We ran transition-state theory on optB88-vdW//r2SCAN+rVV10 (no better than guessing on published processes) on the initial uptake of (2,4-dimethylpentadienyl)(ethylcyclopentadienyl)ruthenium after the inhibitor butylphosphonic acid (100 Pa; a layer with a one-molecule gap in each cell wherever it stays) on clean TiN(100) versus amorphous SiO2 with a surface OH density of 4.1 per nm² (p_precursor = 10 Pa) (remark: r2SCAN+rVV10 missed its lab check on sticking probabilities; first steps on ideal surfaces, not a film's selectivity; one patch of a glass that a learned potential made; the slab has a lower form; this approach missed its lab check on selectivity; uptake on SiO2 is rough; uptake on TiN(100) may be too low) and found that its log10 of the uptake rate on TiN(100) over that on SiO2 (150 °C) is -46.8, its log10 of the uptake rate on TiN(100) over that on SiO2 (250 °C) is -36.9 and its log10 of the uptake rate on TiN(100) over that on SiO2 (350 °C) is -31.7.